Q: What does r²SCAN give for a near-interface C dangling bond (three C–Si back bonds) in Al2O3/4H-SiC(0001) after F addition (depth 1.1 Å in the 4H-SiC, Al2O3 on C-face (000-1), interface 2) (remark: one site in one model; the site was built around H, so may be tight; a lower structure may be missing; the passivant also bonds to other atoms; not checked against measurements)?
A: The binding energy (positive if bound) relative to interstitial F 4.8 Å into the 4H-SiC (Fermi level at the VBM of 4H-SiC) is 3.61 eV.